{"compound": "Ho₆RhBi₂", "space_group": "P6̄2m", "method": "r2SCAN+rVV10", "compression modulus [GPa]": 68}
{"compound": "NbTeS₄", "space_group": "P1̄", "method": "r2SCAN+rVV10 shifted to the HSE06 gap", "RI (long-wavelength limit)": 3.28, "high-frequency dielectric constant": 10.7, "n(589 nm)": 2.89, "optical anisotropy Δn in the long-wavelength limit": 1.059, "birefringence (λ = 589 nm)": 0.818, "direct absorption edge (α = 1 μm⁻¹) [eV]": 1.24}
{"compound": "Zr₄FeZn", "space_group": "P4/mcc", "method": "DFT-r2SCAN", "maximum integrated spin magnetization within an atomic sphere [μB]": 2.13}
{"compound": "Sc₆NiSn₂", "space_group": "P6̄2m", "method": "DFT-r2SCAN", "3d-projected local density of states at the Fermi level per eV per scandium atom": 0.78, "3d-projected local density of states at the Fermi level per eV per nickel atom": 0.21, "5s-projected local density of states at the Fermi level per eV per tin atom": 0.009, "5p-projected local density of states at the Fermi level per eV per tin atom": 0.21}
{"compound": "YFe₂Si₃", "space_group": "Cmcm", "method": "DFT-r2SCAN", "magnetization M [Bohr magnetons per atom]": 0.00}
{"compound": "La₂Ir₄GeAs₃", "space_group": "P4̄m2", "method": "DFT-r2SCAN", "CIELAB lightness L*": 71, "CIELAB red-green coordinate a*": 3, "b*": 0.00, "colour coordinate C* (CIELAB)": 3}
{"compound": "LaYCo₂Si₂", "space_group": "P4mm", "method": "DFT-r2SCAN", "modulus of rigidity [GPa]": 44.3, "modulus of elasticity [GPa]": 110, "Poisson's ratio σ": 0.24, "calculated density [g cm⁻³]": 5.89, "bulk modulus under hydrostatic loading [GPa]": 65.9, "universal anisotropic index": 1.9}
{"compound": "Sr₅IrAg", "space_group": "C2/c", "method": "DFT-r2SCAN", "avg. Bader charge (Sr) [e]": 1.02, "avg. Bader charge (Ir) [e]": -2.99, "avg. Bader charge (Ag) [e]": -2.12}
{"compound": "SrLaCuGaO₅", "space_group": "Cm", "method": "r2SCAN+U", "5d-projected electron count per La site in the occupied bands": 1.2, "VBM-referenced center of mass of the occupied La 5d partial DOS [eV]": -3.28, "4f-projected electron count per La site in the occupied bands": 0.2, "VBM-referenced center of mass of the occupied La 4f partial DOS [eV]": -2.38, "3d-projected electron count per Cu site in the occupied bands": 9.2, "VBM-referenced center of mass of the occupied Cu 3d partial DOS [eV]": -3.62}
{"compound": "Ba2In3Ga", "space_group": "Cm", "method": "DFT-r2SCAN", "modulus of rigidity [GPa]": 25.7, "modulus of elasticity [GPa]": 62.1, "Poisson's ratio σ": 0.21, "calculated density [g cm⁻³]": 6.16, "bulk modulus under hydrostatic loading [GPa]": 35.1, "universal anisotropic index": 0.37}
{"compound": "Nb₂Te₃", "space_group": "P2₁/m", "method": "DFT-r2SCAN", "unscreened plasma frequency [eV]": 1.51, "root mean square (RMS) electron velocity on the Fermi surface [×10⁵ m/s]": 2.33, "λ × ρ_0 [×10⁻¹⁶ Ω m²]": 56.0, "smallest intraband plasma frequency [eV]": 1.01, "ω_p,max [eV]": 1.92, "product of resistivity and electron mean free path along the most favourable axis [×10⁻¹⁶ Ω m²]": 36.7}
{"compound": "TaRh2Ir", "space_group": "P4/mmm", "method": "DFT-r2SCAN", "avg. Bader charge (Ta) [e]": 1.67, "avg. Bader charge (Rh) [e]": -0.43, "avg. Bader charge (Ir) [e]": -0.81}
{"compound": "La₈Zn₂Si", "space_group": "C2/m", "method": "DFT-r2SCAN", "avg. Bader charge (La) [e]": 0.67, "avg. Bader charge (Zn) [e]": -1.65, "avg. Bader charge (Si) [e]": -2.04}
{"compound": "Ba₄FeOs₂O₁₂", "space_group": "R3̄m", "method": "DFT-r2SCAN", "magnitude of the Fe spin magnetic moment with spin-orbit coupling [μB]": 3.84, "magnitude of the Os spin magnetic moment with spin-orbit coupling [μB]": 0.52, "net μ_spin (SOC) [μB per formula unit]": 2.14}
{"compound": "CoNi₅Ga₂", "space_group": "Pbam", "method": "DFT-r2SCAN", "Fermi-level density of states [per eV per atom]": 0.56}
{"compound": "La4InAl", "space_group": "C2/m", "method": "DFT-r2SCAN", "average volume per atom [Å³/atom]": 31.1}
{"compound": "PtCuAgIn", "space_group": "F4̄3m", "method": "DFT-r2SCAN", "5s-projected electron count per In site in the occupied bands": 1.2, "band center ε_5s − E_F of occupied In states [eV]": -6.74, "5p-projected electron count per In site in the occupied bands": 2.5, "band center ε_5p − E_F of occupied In states [eV]": -3.90}
{"compound": "NiSc₂SnO₆", "space_group": "R3", "method": "r2SCAN+U shifted to the HSE06 gap", "direct absorption edge (α = 1 μm⁻¹) [eV]": 5.19, "computed offset of the absorption onset above the band gap [eV]": 0.36, "direct absorption edge (α = 10 μm⁻¹) [eV]": 5.60, "linear absorption coefficient (direct transitions, 589 nm) [per μm]": 0.00, "ideal solar cell efficiency for a 0.5 μm thick absorber with direct absorption only [%]": 0.0}
{"compound": "SrLaPt10", "space_group": "Pmmm", "method": "DFT-r2SCAN", "shortest Pt–Pt bond length [angstrom]": 2.69, "La–Pt nearest-neighbor distance [angstrom]": 3.12, "Sr–Pt nearest-neighbor distance [angstrom]": 3.15}
{"compound": "K₃LiSiO₄", "space_group": "P2₁/c", "method": "DFT-r2SCAN", "modulus of rigidity [GPa]": 19.8, "modulus of elasticity [GPa]": 51.1, "Poisson's ratio σ": 0.29, "calculated density [g cm⁻³]": 2.63, "bulk modulus under hydrostatic loading [GPa]": 39.8, "universal anisotropic index": 1.4}
{"compound": "sulvanite Cu₃VS₄", "space_group": "P4̄3m", "experiment": "density = 4 g/cm³ (sulvanite)", "method": "DFT-r2SCAN", "modulus of rigidity [GPa]": 27.9, "modulus of elasticity [GPa]": 69.9, "Poisson's ratio σ": 0.25, "calculated density [g cm⁻³]": 3.95, "bulk modulus under hydrostatic loading [GPa]": 46.7, "universal anisotropic index": 0.47}
{"compound": "Sc₄FeCo", "space_group": "P4/mmm", "method": "DFT-r2SCAN", "average volume per atom [Å³/atom]": 19.4}
{"compound": "TmInSnBr₆", "space_group": "P312", "method": "r2SCAN+rVV10", "energy offset between the first and second valence bands [eV]": 1.01}
{"compound": "Cs2YbCl4", "space_group": "I4/mmm", "method": "r2SCAN+rVV10", "electron band mass [m0]": 0.43}
{"compound": "TlGeI3", "space_group": "Pnma", "method": "r2SCAN+rVV10 shifted to the HSE06 gap", "RI (long-wavelength limit)": 2.71, "high-frequency dielectric constant": 7.37, "n(589 nm)": 3.02, "optical anisotropy Δn in the long-wavelength limit": 0.060, "birefringence (λ = 589 nm)": 0.084, "direct absorption edge (α = 1 μm⁻¹) [eV]": 2.66}
{"compound": "MgVI6", "space_group": "R-3m", "method": "r2SCAN+U+rVV10", "3d-projected electron count per V site in the occupied bands": 3.6, "VBM-referenced center of mass of the occupied V 3d partial DOS [eV]": -2.32, "5p-projected electron count per I site in the occupied bands": 5.4, "VBM-referenced center of mass of the occupied I 5p partial DOS [eV]": -1.65}
{"compound": "CaWON2", "space_group": "P1", "method": "r2SCAN shifted to the HSE06 gap", "index of refraction at 589 nm for light polarized almost perpendicular to the ac-plane": 3.14, "refractive index (589 nm, 22° from c)": 3.46, "index of refraction at 4° to the a-axis for a wavelength of 589 nm": 3.87}
{"compound": "ordered Sr₀.₅Ca₀.₅Au₅", "space_group": "Pmmm", "method": "DFT-r2SCAN", "strontium electric field gradient (V_zz) [×10²¹ V/m²]": 5.32, "EFG asymmetry parameter η at the Sr site": 0.07, "absolute value of the nuclear quadrupole coupling constant of strontium [MHz]": 39.3, "maximum strontium nuclear quadrupole resonance (NQR) frequency [MHz]": 6.54, "calcium electric field gradient (V_zz) [×10²¹ V/m²]": 2.74, "EFG asymmetry parameter η at the Ca site": 0.04}
{"compound": "Pb6LaO7Br", "space_group": "Cmcm", "method": "r2SCAN+rVV10", "avg. Bader charge (Pb) [e]": 1.23, "avg. Bader charge (La) [e]": 2.21, "avg. Bader charge (O) [e]": -1.27, "avg. Bader charge (Br) [e]": -0.72}
{"compound": "YbAuZn", "space_group": "Pnma", "method": "DFT-r2SCAN", "computed electronic band gap E_g with SOC included [eV]": 0.00}
{"compound": "Sc₂Rh₃In₂", "space_group": "R3̄m", "method": "DFT-r2SCAN", "elastic stiffness C11 [GPa]": 192, "elastic stiffness C12 [GPa]": 96.5, "elastic stiffness C13 [GPa]": 89.7, "elastic stiffness C33 [GPa]": 204, "elastic stiffness C44 [GPa]": 36.7, "elastic stiffness C14 [GPa]": 11.5}
{"compound": "SrCaBiAmO6", "space_group": "P-1", "method": "DFT-r2SCAN", "avg. Bader charge (Sr) [e]": 1.61, "avg. Bader charge (Ca) [e]": 1.61, "avg. Bader charge (Bi) [e]": 1.98, "avg. Bader charge (Am) [e]": 2.37, "avg. Bader charge (O) [e]": -1.26}